Calculated properties

We ran HSE06 on r2SCAN geometries on an O atom (bonded to 2 In and 1 Zn; 3.05 Å from the defect) at interstitial H (charge -1; as H on metal; nearest metals Ga at 1.6 Å, Ga at 2.3 Å, In at 2.5 Å, Ga at 3.0 Å and Ga at 3.2 Å) in a-InGaZnO₄ model prepared by cooling at 270 K/ps (remark: such values missed their lab check; a learned potential made the glass; usually not the lowest form at this charge) and found that its C_Q (e²qQ/h) of ¹⁷O is 6.15 MHz.
When the band of the Al-F stretch of F bonded to Al (mixed with the motion of the slab's own bonds; the higher in wavenumber of 2 such; one mode per cell) on fluorinated α-Al2O3(1-102), with 8.2 terminal F and 8.2 bridging F per nm² (1.2 nm² cell) is calculated with r2SCAN+rVV10 (remark: such values missed their lab check in r2SCAN+rVV10), the harmonic frequency is 948 cm^-1.
When Sr on Hf's site next to interstitial H in monoclinic HfO2 (P21/c) (net spin 1 μB at charge +2 and 0 μB at charge +1, in a metastable form at charge +1) is calculated with DD-r2SCAN (remark: such values missed their lab check), the vertical photoluminescence energy for electron capture at charge +2 is 4.29 eV.
We ran transition-state theory on HSE06-D3(BJ)//r2SCAN+rVV10 with a CCSD(T) cluster correction on the etch step (*O)SiF3 + HCl(g) → *OH + SiClF3(g) (HCl breaking the last Si-O back bond; once the site has reacted with 1 HF) on F-terminated α-quartz SiO₂(0001) (9.7 F/nm²) (1.44 nm² slab model) (remark: r2SCAN+rVV10 missed its lab check on barriers; a higher saddle may lie on the way) and found that its log10 of the reaction rate per free site in s⁻¹ from the gas phase at 1 Torr and 25 °C is -27.4, its log10 of the reaction rate per free site in s⁻¹ from the gas phase at 1 Torr and 250 °C is -14.9, its log10 of the reaction rate per free site in s⁻¹ from the gas phase at 1 Torr and 600 °C is -8.2, its common logarithm of the rate coefficient in s⁻¹ for crossing the barrier from the adsorbed state at 25 °C is -21.4 and its common logarithm of the rate coefficient in s⁻¹ for crossing the barrier from the adsorbed state at 250 °C is -7.9.
When CHC(C)C(ads) → CCC(ads) + CH(ads) on Ni(111) is calculated with RPBE//rev-vdW-DF2, the forward barrier Ea,fwd, referenced to the adsorbed reactant is 0.59 eV.
When the reaction Si3H8* → SiH3SiH2SiH2* + H* on Mo/Si-terminated tetragonal MoSi2(110) is calculated with RPBE//rev-vdW-DF2 (remark: not checked against measurements; an adsorbate has partly split; a bond is so stretched that an adsorbate may be little more than its pieces), the ΔE_rxn (species adsorbed separately) is -0.07 eV.
We ran RPBE//rev-vdW-DF2 on the decomposition of chemisorbed or physisorbed CH₃NC(CH₃)NCH to surface-bound CH₃NC(CH₃)NC and H on Al/Ni-terminated NiAl(110) and found that its forward barrier Ea,fwd, referenced to the adsorbed reactant is 1.02 eV.
When the close-packed step edges (alternating A/B) on the (0001) face of Ru (P6₃/mmc) (average of the two alternating single-layer steps on the unreconstructed stepped (011̄9) surface with 10.5 Å wide terraces) is calculated with LDA on rescaled PBEsol geometries (remark: the same calculation in r2SCAN+rVV10 missed its lab check), the step energy per repeat unit along the edge is 644 meV and the step formation energy β per unit length is 240.7 meV/Å.
When the band of the O-H stretch of OH bonded to two Zr (the higher in wavenumber of 2 such; one mode per cell) at the reacting site after the step O-H* + HfCl4 → O-HfCl3* + HCl on hydroxylated m-ZrO₂(1̄11) with 4.5 bridging OH/nm² (A_cell = 1.3 nm²) is calculated with DFT (PBEsol) (remark: not checked against measurements; the product may have lower forms), the IR intensity per cell with the field normal to the surface is 11 km/mol.
We ran hybrid DFT (HSE06) on the hydrogen interstitial (Hᵢ) in In1 Sb1 and found that its dNN(H–Sb) at q = +1 is 1.75 Å.
We ran r2SCAN+rVV10 on a full inhibitor layer of acetylacetone (enol) (bound by Hacac → C5H7O2* + ½ H2) on bare Mo(110) surface (in-plane cell area 1.54 nm², areal density of 3.3 molecules/nm²) (remark: this method missed its lab check on layers' densities and losses; this form may be reached only by further steps) and found that its mean ΔE_rxn per molecule is -2.79 eV and its reaction energy of putting back the most weakly held molecule is -1.55 eV.
We ran DD-PBE0 on an interstitial O2 molecule in amorphous In-Zn oxide (In:Zn = 1:2) (at a site beside a void where it rests at charge 0 as a triplet O2 molecule, with O bonded to Zn at 2.17 Å, Zn at 2.43 Å, and O bonded to no metal) (remark: a learned potential made the glass; not checked against measurements, and a related check on crystals missed; one site in one model) and found that its effective two-electron correlation energy (U_eff) is 0.89 eV.